Calculated properties

Calculations on the (010) surface of Pb5S3Te2 (space group R-3m) (8.7 Å film) with HSE06 yield a theoretical minimum vertical band gap of 1.774 eV.
With r²SCAN, we obtain for antimony substituting for tin (next to 6 S) in Sn<sub>3</sub>PtS<sub>7</sub>Se (space group Cm, No. 8) (1-in-6 replacement) a substitution energy E<sub>sub</sub> of 1.27 eV.
Calculations on calcium substituting for magnesium (next to 10 Mg and 2 Ni) in Mg<sub>5</sub>Ni (space group P-62m, No. 189) (1-in-30 replacement) with HSE06 yield an average DOS within approximately ±0.4 eV of the Fermi level of 0.340 states/eV per atom.
With PBEsol+D3, we obtain for carbon substituting for oxygen in cubic antiperovskite Ca<sub>3</sub>GeO (1-in-8 replacement) (remark: doubtful: the moment doesn't fit the electron count, so bands are partly filled on this k-mesh) a net spin magnetization integrated over the cell of 1.246 Bohr magnetons and a largest on-site spin moment of 0.174 Bohr magnetons.
Calculations on the (100) surface plane of InSn<sub>3</sub> (space group I4/mmm, No. 139) (9.3 Å thick) with r²SCAN yield a theoretical band gap of 0.00 eV.
Calculations on the (100) surface plane of Ga<sub>3</sub>Al<sub>2</sub>P<sub>3</sub>Sb<sub>2</sub> (space group Imm2, No. 44) (4.0 Å thick) with PBEsol yield an E<sub>vac</sub> − E<sub>CBM</sub> of 3.88 eV.
Calculations on a neutral helium interstitial in Hf<sub>4</sub>SiN<sub>3</sub> (space group P6<sub>3</sub>/mmc, No. 194) (64-site supercell, all Δμ = 0 relative to the elemental phases) with HSE06 (remark: doubtful: it includes the strain energy of another functional's geometry) yield an E<sub>f</sub> of 3.05 eV.
With LDA, we obtain for a neutral vacancy on the silver sublattice in AgCu<sub>4</sub>Sn (space group F-43m, No. 216) (24-atom host supercell) an average DOS within approximately ±0.4 eV of the Fermi level of 0.397 states/eV per atom.
Calculations on Ca3La2 (space group R-3m) with rev-vdW-DF2 yield an average DOS within approximately ±0.4 eV of the Fermi level of 1.437 states/eV per atom.
Calculations on a neutral Sb vacancy (next to 4 Sc, 4 Y and 1 Zr) in YSc2ZrSb2 (space group I4mm) (30-atom cell, from the pure elements) with r²SCAN yield an E<sub>f</sub> of 4.40 eV.
Calculations on a (001) film of IrNiO<sub>4</sub> (~10 Å thick, indexed on the ordered crystal's axes, outermost O replaced by S) with r²SCAN yield a theoretical band gap of 0.00 eV.
Calculations on the (11-20) surface plane of HgZn<sub>3</sub>STe<sub>3</sub> (space group P3m1, No. 156) (8.5 Å thick) with r²SCAN yield an E<sub>vac</sub> − E<sub>CBM</sub> of 3.69 eV.